DFT results

Within r²SCAN+U shifted to the HSE06 gap, SrMn(CO3)2 in R-3 is found to have a zero-frequency electronic refractive index of 1.67, an optical permittivity ε_opt of 2.80, an optical constant n at 589 nm of 1.69, a double refraction at long wavelengths of 0.177, an optical anisotropy Δn (589 nm) of 0.188 and an Abbe number V_d of 54.

P2Se3TeY6 in C2/m was studied in DFT-HSE06, where its calculated band gap with SOC equals 0.00 eV.

KMoO2(PO4) in Fddd was studied in DFT-r2SCAN, where its n(K 3p) per atom summed over filled states equals 6.0, its K 3p-band center vs. VBM (occupied states) equals -11.06 eV, its n(Mo 4d) per atom summed over filled states equals 3.4, its Mo 4d-band center vs. VBM (occupied states) equals -4.00 eV, its n(P 3p) per atom summed over filled states equals 1.0 and its P 3p-band center vs. VBM (occupied states) equals -5.01 eV.

Within r²SCAN shifted to the HSE06 gap, alumina in R-3 is found to have a direct-transition absorption onset at α = 1 × 10⁴ cm⁻¹ of 7.91 eV, a calculated absorption edge offset above E_g of 0.04 eV, a direct-transition absorption onset at α = 10 × 10⁴ cm⁻¹ of 8.48 eV, a direct-transition absorption coefficient α(589 nm) of 0.00 per μm and an ideal solar cell efficiency for a 0.5 μm thick absorber with direct absorption only of 0.0 %.

Within DFT-r2SCAN, ErO9P3 in Cc is found to have a ΔE_f of -2.74 eV atom⁻¹.

Within r²SCAN+rVV10 shifted to the HSE06 gap, C9H14Br5Cu2N in P-1 is found to have a refractive index for 589 nm light polarised at an angle of 31° to the a-axis of 1.05, a refractive index n at 40° from [010] (λ = 589 nm) of 1.73 and a refractive index at 27° from [001] at a wavelength of 589 nm of 2.23.

Within DFT-r2SCAN, Ca2Pd4Si3Zn in P-4m2 is found to have a bulk modulus B of 111 GPa.

Within DFT-r2SCAN, NbTa2Ti in F-43m is found to have an intraband plasma frequency of 7.04 eV, a square root of the mean-square Fermi velocity of 4.89 ×10⁵ m/s, a ρλ of 5.17 ×10⁻¹⁶ Ω m² and a degree of spin polarization of the current of 17 %.

Within DFT-r2SCAN, Pd3ScSn2 in Cmmm is found to have a reflectivity (450 nm) of 46 %, a reflectivity (550 nm) of 52 %, a reflectivity (633 nm) of 56 % and a reflectivity (650 nm) of 57 %.

Within DFT-r2SCAN, BiFeOTe2 in P1 is found to have a calculated energy gap of 0.00 eV.

Within r²SCAN+U, As2MnO6 in P-31m is found to have a modulus of rigidity (G) of 76.0 GPa, a Young's modulus of elasticity of 196 GPa, a transverse contraction ratio of 0.29, a density ρ of 5.29 g/cc, a K of 141 GPa and an elastic anisotropy (universal index) of 1.1.

C24H12Cl4FeO10S8 in C2/m was studied in DFT-HSE06, where its calculated energy gap equals 0.00 eV.